First-principles data

With harmonic transition-state theory on RPBE//rev-vdW-DF2, we obtain for CH$_3$CH$_2$OH* → CH$_3$CHOH* + H* on Ru(0001) already carrying 11.8 × 10¹⁴ F adatoms/cm² (slab cell with a surface area of 1.02 nm²) a decadic logarithm of the forward rate coefficient in s⁻¹ at 200 °C of -11.0, a decadic logarithm of the forward rate coefficient in s⁻¹ at 300 °C of -7.0 and a decadic logarithm of the forward rate coefficient in s⁻¹ at 400 °C of -4.1. Calculations on HCOOH* → HCOO* + H* on Rh(111) precovered with 3.0 PF$_3$/nm² (slab cell with a surface area of 1.01 nm²) with harmonic transition-state theory on RPBE//rev-vdW-DF2 yield a decadic logarithm of the forward rate coefficient in s⁻¹ at 200 °C of 8.9, a decadic logarithm of the forward rate coefficient in s⁻¹ at 300 °C of 9.7, a decadic logarithm of the forward rate coefficient in s⁻¹ at 400 °C of 10.2 and a log10 k$_b$ (s⁻¹ per site, unit coverages) at 300 °C of 6.2.